PBEsol on r²SCAN+rVV10 geometries run on M-phase (P21/c) Hf0.5Zr0.5O2 (-111) film with 6 layers of metal ions and vacuum on both sides, Zn-doped on Hf sites, 1 Zn and 1 O vacancy per 44 Å² cell, Hf and Zr alternating by plane, bare, dopants in the outermost cation layer (remark: the same calculation in r2SCAN+rVV10 missed its lab check) finished: segregation energy from the film's middle (negative if favorable) = -1.736 eV per Zn